DFT results

| Formula | Case | Method | Remark | Result |
|---|---|---|---|---|
| amorphous In-Ga-Zn-O (In:Ga:Zn = 5:1:6) | O atom (neighbours In at 2.08 Å (which has 5 O), Ga at 2.09 Å (5 O), In at 2.12 Å (5 O), Zn at 2.14 Å (5 O)), defect-free, quenched sample 4, 1 eV broadening, energy scale calibrated to ZnO's measured peak | LAK with a full core hole on r²SCAN geometries | such values missed their lab check; a learned potential made the glass | O K-edge XANES onset energy at σ = 0.25 Mb 532.02 eV; center of mass of the O K-edge XAS spectrum between 528 and 548 eV 538.39 eV; energy of the 1st of 4 peaks in the oxygen K-edge X-ray absorption spectrum 534.5 eV; energy of the 2nd of 4 peaks in the O K-edge XANES 538.1 eV; E_peak (O K-edge absorption, peak 3 of 4) 539.9 eV; energy of the 4th of 4 peaks in the oxygen K-edge X-ray absorption spectrum 544.6 eV |
| amorphous indium-gallium oxide (3:1 In:Ga) | O atom (neighbours Ga at 1.91 Å (which has 4 O), In at 2.18 Å (5 O), In at 2.29 Å (6 O), In at 2.36 Å (6 O); 3.76 Å from the defect) at an O vacancy (charge +2; the missing O was bonded to 2 In and 2 Ga; nearest metals In at 2.2 Å, Ga at 2.4 Å, In at 2.5 Å, Ga at 2.6 Å and Ga at 3.4 Å), 1 eV broadening, energy scale calibrated to ZnO's measured peak | LAK with a full core hole on r²SCAN geometries | such values missed their lab check; a learned potential made the glass; includes a lasting rearrangement of the glass | O K-edge XANES onset energy at σ = 0.25 Mb 532.04 eV; center of mass of the O K-edge XAS spectrum between 528 and 548 eV 538.11 eV; energy of the 1st of 3 peaks in the oxygen K-edge X-ray absorption spectrum 534.1 eV; energy of the 2nd of 3 peaks in the O K-edge XANES 536.9 eV; E_peak (O K-edge absorption, peak 3 of 3) 540.5 eV |
| amorphous phase of InGaZnO₄ (270 K/ps quench) | O atom (of a hydroxyl; neighbours Ga at 1.93 Å (which has 4 O), Ga at 2.05 Å (5 O), In at 2.57 Å (5 O); H at 0.982 Å; 0.98 Å from the defect) at interstitial H (charge +1; as a hydroxyl; nearest metals Ga at 2.3 Å, Ga at 2.5 Å, In at 3.2 Å, Ga at 3.4 Å and In at 3.5 Å), 1 eV broadening, energy scale calibrated to ZnO's measured peak | r²SCAN with a full core hole | such values missed their lab check; a learned potential made the glass; includes a lasting rearrangement of the glass | O K-edge XANES onset energy at σ = 0.25 Mb 534.19 eV; center of mass of the O K-edge XAS spectrum between 528 and 548 eV 539.28 eV; O K-edge absorption peak energy (single peak) 537.0 eV |
| amorphous In-Ga-Zn oxide (In:Ga:Zn = 4:1:1) | mean spectrum of 8 random O atoms, defect-free, quenched sample 4, 1 eV broadening, energy scale calibrated to ZnO's measured peak | r²SCAN with half a core hole | such values missed their lab check; a learned potential made the glass | O K-edge XANES onset energy at σ = 0.25 Mb 531.72 eV; center of mass of the O K-edge XAS spectrum between 528 and 548 eV 538.53 eV; energy of the 1st of 2 peaks in the oxygen K-edge X-ray absorption spectrum 534.1 eV; energy of the 2nd of 2 peaks in the O K-edge XANES 538.1 eV |
| amorphous In2O3 | O atom (neighbours In at 2.09 Å (which has 6 O), In at 2.15 Å (5 O), In at 2.17 Å (5 O), In at 2.22 Å (6 O)), defect-free, quenched sample 4, 1 eV broadening, energy scale calibrated to ZnO's measured peak | LAK with a full core hole on r²SCAN geometries | such values missed their lab check; a learned potential made the glass | O K-edge XANES onset energy at σ = 0.25 Mb 531.55 eV; center of mass of the O K-edge XAS spectrum between 528 and 548 eV 538.49 eV; energy of the 1st of 3 peaks in the oxygen K-edge X-ray absorption spectrum 533.1 eV; energy of the 2nd of 3 peaks in the O K-edge XANES 535.2 eV; E_peak (O K-edge absorption, peak 3 of 3) 537.9 eV |
| amorphous In-Ga-Zn-O (In:Ga:Zn = 1:2:1) | O atom (neighbours Ga at 1.89 Å (which has 5 O), In at 2.10 Å (5 O), In at 2.18 Å (6 O)), defect-free, quenched sample 2, 1 eV broadening, energy scale calibrated to ZnO's measured peak | r²SCAN with half a core hole | such values missed their lab check; a learned potential made the glass | O K-edge XANES onset energy at σ = 0.25 Mb 531.09 eV; center of mass of the O K-edge XAS spectrum between 528 and 548 eV 538.80 eV; energy of the 1st of 2 peaks in the oxygen K-edge X-ray absorption spectrum 533.9 eV; energy of the 2nd of 2 peaks in the O K-edge XANES 541.4 eV |
| amorphous In-Ga-Zn-O (In:Ga:Zn = 10:1:1) | O atom (neighbours Zn at 1.93 Å (which has 4 O), In at 2.05 Å (5 O), In at 2.08 Å (6 O)), defect-free, quenched sample 1, 1 eV broadening, energy scale calibrated to ZnO's measured peak | r²SCAN with half a core hole | such values missed their lab check; a learned potential made the glass | O K-edge XANES onset energy at σ = 0.25 Mb 531.21 eV; center of mass of the O K-edge XAS spectrum between 528 and 548 eV 538.34 eV; energy of the 1st of 3 peaks in the oxygen K-edge X-ray absorption spectrum 532.9 eV; energy of the 2nd of 3 peaks in the O K-edge XANES 536.0 eV; E_peak (O K-edge absorption, peak 3 of 3) 538.6 eV |
| amorphous In-Ga-Zn-O (In:Ga:Zn = 2:1:2) | mean spectrum of 8 random O atoms, defect-free, quenched sample 1, 1 eV broadening, energy scale calibrated to ZnO's measured peak | r²SCAN with half a core hole | such values missed their lab check; a learned potential made the glass | O K-edge XANES onset energy at σ = 0.25 Mb 531.74 eV; center of mass of the O K-edge XAS spectrum between 528 and 548 eV 538.80 eV; energy of the 1st of 2 peaks in the oxygen K-edge X-ray absorption spectrum 535.1 eV; energy of the 2nd of 2 peaks in the O K-edge XANES 537.8 eV |
| amorphous In-Ga-Zn oxide (In:Ga:Zn = 2:2:1) | O atom (neighbours Ga at 1.85 Å (which has 4 O), In at 2.09 Å (6 O), In at 2.11 Å (6 O)), defect-free, quenched sample 4, 1 eV broadening, energy scale calibrated to ZnO's measured peak | r²SCAN with half a core hole | such values missed their lab check; a learned potential made the glass | O K-edge XANES onset energy at σ = 0.25 Mb 531.83 eV; center of mass of the O K-edge XAS spectrum between 528 and 548 eV 538.85 eV; energy of the 1st of 5 peaks in the oxygen K-edge X-ray absorption spectrum 533.8 eV; energy of the 2nd of 5 peaks in the O K-edge XANES 537.8 eV; E_peak (O K-edge absorption, peak 3 of 5) 539.4 eV; energy of the 4th of 5 peaks in the oxygen K-edge X-ray absorption spectrum 543.0 eV |
| amorphous indium-gallium oxide (1:1 In:Ga) | O atom (neighbours Ga at 1.83 Å (which has 4 O), In at 2.14 Å (4 O), In at 2.17 Å (6 O); 2.18 Å from the defect) at an O vacancy (charge +2; the missing O was bonded to 1 In and 2 Ga; nearest metals Ga at 2.3 Å, Ga at 2.3 Å, Ga at 2.6 Å, Ga at 2.8 Å and In at 3.1 Å), 1 eV broadening, energy scale calibrated to ZnO's measured peak | LAK with a full core hole on r²SCAN geometries | such values missed their lab check; a learned potential made the glass | O K-edge XANES onset energy at σ = 0.25 Mb 531.92 eV; center of mass of the O K-edge XAS spectrum between 528 and 548 eV 538.17 eV; energy of the 1st of 4 peaks in the oxygen K-edge X-ray absorption spectrum 533.3 eV; energy of the 2nd of 4 peaks in the O K-edge XANES 537.2 eV; E_peak (O K-edge absorption, peak 3 of 4) 539.4 eV; energy of the 4th of 4 peaks in the oxygen K-edge X-ray absorption spectrum 543.7 eV |
| amorphous In-Zn oxide (In:Zn = 1:1) | O atom (neighbours Zn at 2.04 Å (which has 4 O), In at 2.07 Å (5 O), In at 2.14 Å (5 O), In at 2.28 Å (6 O)), defect-free, quenched sample 3, 1 eV broadening, energy scale calibrated to ZnO's measured peak | r²SCAN with half a core hole | such values missed their lab check; a learned potential made the glass | O K-edge XANES onset energy at σ = 0.25 Mb 531.55 eV; center of mass of the O K-edge XAS spectrum between 528 and 548 eV 538.37 eV; energy of the 1st of 2 peaks in the oxygen K-edge X-ray absorption spectrum 534.2 eV; energy of the 2nd of 2 peaks in the O K-edge XANES 538.0 eV |
| amorphous In-Ga-Zn oxide (In:Ga:Zn = 1:3:2) | O atom (of a hydroxyl; neighbours Ga at 1.89 Å (which has 4 O), Zn at 2.10 Å (4 O); H at 0.970 Å; 0.97 Å from the defect) at interstitial H (charge +1; as a hydroxyl; nearest metals Ga at 2.3 Å, Zn at 2.4 Å, Ga at 3.3 Å, Zn at 3.3 Å and Zn at 3.4 Å), 1 eV broadening, energy scale calibrated to ZnO's measured peak | r²SCAN with a full core hole | such values missed their lab check; a learned potential made the glass | O K-edge XANES onset energy at σ = 0.25 Mb 533.68 eV; center of mass of the O K-edge XAS spectrum between 528 and 548 eV 539.19 eV; energy of the 1st of 2 peaks in the oxygen K-edge X-ray absorption spectrum 535.6 eV; energy of the 2nd of 2 peaks in the O K-edge XANES 542.3 eV |
| amorphous In-Ga-Zn-O (In:Ga:Zn = 1:1:4) | O atom (neighbours In at 2.05 Å (which has 4 O), In at 2.25 Å (6 O), In at 2.27 Å (6 O), Zn at 2.28 Å (4 O); 1.96 Å from the defect) at an O vacancy (charge +2; the missing O was bonded to 1 In and 3 Zn; nearest metals Zn at 1.9 Å, Zn at 2.1 Å, In at 2.2 Å, Zn at 2.5 Å and Zn at 3.6 Å), 1 eV broadening, energy scale calibrated to ZnO's measured peak | LAK with a full core hole on r²SCAN geometries | such values missed their lab check; a learned potential made the glass | O K-edge XANES onset energy at σ = 0.25 Mb 531.12 eV; center of mass of the O K-edge XAS spectrum between 528 and 548 eV 537.79 eV; energy of the 1st of 3 peaks in the oxygen K-edge X-ray absorption spectrum 533.1 eV; energy of the 2nd of 3 peaks in the O K-edge XANES 534.5 eV; E_peak (O K-edge absorption, peak 3 of 3) 537.6 eV |
| amorphous In-Ga-Zn-O (In:Ga:Zn = 2:1:1) | O atom (neighbours Zn at 2.04 Å (which has 4 O), In at 2.18 Å (5 O), In at 2.20 Å (5 O), In at 2.25 Å (6 O)), defect-free, quenched sample 3, 1 eV broadening, energy scale calibrated to ZnO's measured peak | r²SCAN with half a core hole | such values missed their lab check; a learned potential made the glass | O K-edge XANES onset energy at σ = 0.25 Mb 531.51 eV; center of mass of the O K-edge XAS spectrum between 528 and 548 eV 538.27 eV; energy of the 1st of 2 peaks in the oxygen K-edge X-ray absorption spectrum 533.7 eV; energy of the 2nd of 2 peaks in the O K-edge XANES 538.4 eV |
| a-Ga₂O₃ | O atom (neighbours Ga at 1.82 Å (which has 4 O), Ga at 1.84 Å (5 O), Ga at 1.85 Å (4 O)), defect-free, quenched sample 1, 1 eV broadening, energy scale calibrated to ZnO's measured peak | r²SCAN with half a core hole | such values missed their lab check; a learned potential made the glass | O K-edge XANES onset energy at σ = 0.25 Mb 533.73 eV; center of mass of the O K-edge XAS spectrum between 528 and 548 eV 539.87 eV; energy of the 1st of 3 peaks in the oxygen K-edge X-ray absorption spectrum 538.1 eV; energy of the 2nd of 3 peaks in the O K-edge XANES 540.3 eV; E_peak (O K-edge absorption, peak 3 of 3) 544.6 eV |
| amorphous In-Ga-Zn-O (In:Ga:Zn = 1:3:6) | O atom (neighbours Ga at 1.80 Å (which has 4 O), Zn at 1.96 Å (5 O), In at 2.14 Å (5 O)), defect-free, quenched sample 2, 1 eV broadening, energy scale calibrated to ZnO's measured peak | LAK with a full core hole on r²SCAN geometries | such values missed their lab check; a learned potential made the glass | O K-edge XANES onset energy at σ = 0.25 Mb 531.89 eV; center of mass of the O K-edge XAS spectrum between 528 and 548 eV 538.32 eV; energy of the 1st of 3 peaks in the oxygen K-edge X-ray absorption spectrum 533.4 eV; energy of the 2nd of 3 peaks in the O K-edge XANES 535.4 eV; E_peak (O K-edge absorption, peak 3 of 3) 538.4 eV |
| amorphous In-Ga-Zn-O (In:Ga:Zn = 3:1:2) | O atom (neighbours Zn at 1.90 Å (which has 4 O), In at 2.03 Å (6 O), In at 2.05 Å (6 O)), defect-free, quenched sample 4, rearranged to a lower form, 1 eV broadening, energy scale calibrated to ZnO's measured peak | r²SCAN with half a core hole | such values missed their lab check; a learned potential made the glass | O K-edge XANES onset energy at σ = 0.25 Mb 531.51 eV; center of mass of the O K-edge XAS spectrum between 528 and 548 eV 538.56 eV; energy of the 1st of 2 peaks in the oxygen K-edge X-ray absorption spectrum 533.2 eV; energy of the 2nd of 2 peaks in the O K-edge XANES 539.4 eV |
| amorphous In-Ga-Zn-O (In:Ga:Zn = 3:1:1) | O atom (neighbours Ga at 1.81 Å (which has 4 O), In at 2.08 Å (6 O), In at 2.17 Å (5 O)), defect-free, quenched sample 4, 1 eV broadening, energy scale calibrated to ZnO's measured peak | r²SCAN with half a core hole | such values missed their lab check; a learned potential made the glass | O K-edge XANES onset energy at σ = 0.25 Mb 531.44 eV; center of mass of the O K-edge XAS spectrum between 528 and 548 eV 538.80 eV; energy of the 1st of 3 peaks in the oxygen K-edge X-ray absorption spectrum 534.2 eV; energy of the 2nd of 3 peaks in the O K-edge XANES 539.5 eV; E_peak (O K-edge absorption, peak 3 of 3) 541.8 eV |
| amorphous In-Ga-Zn-O (In:Ga:Zn = 5:1:3) | O atom (neighbours Ga at 1.82 Å (which has 4 O), Ga at 1.87 Å (3 O), Zn at 2.04 Å (5 O); 3.13 Å from the defect) at an O vacancy (charge 0; the missing O was bonded to 1 Ga and 2 Zn; nearest metals Ga at 1.6 Å, Zn at 1.7 Å, Zn at 1.8 Å, In at 3.0 Å and Ga at 3.4 Å), 1 eV broadening, energy scale calibrated to ZnO's measured peak | r²SCAN with half a core hole | such values missed their lab check; a learned potential made the glass | O K-edge XANES onset energy at σ = 0.25 Mb 531.15 eV; center of mass of the O K-edge XAS spectrum between 528 and 548 eV 539.18 eV; energy of the 1st of 3 peaks in the oxygen K-edge X-ray absorption spectrum 531.7 eV; energy of the 2nd of 3 peaks in the O K-edge XANES 537.2 eV; E_peak (O K-edge absorption, peak 3 of 3) 540.7 eV |
| amorphous indium-zinc oxide (1:3 In:Zn) | mean spectrum of 32 random O atoms, defect-free, 1 eV broadening, energy scale calibrated to ZnO's measured peak | r²SCAN with half a core hole | such values missed their lab check; a learned potential made the glass | O K-edge XANES onset energy at σ = 0.25 Mb 531.63 eV; center of mass of the O K-edge XAS spectrum between 528 and 548 eV 538.66 eV; O K-edge absorption peak energy (single peak) 534.7 eV |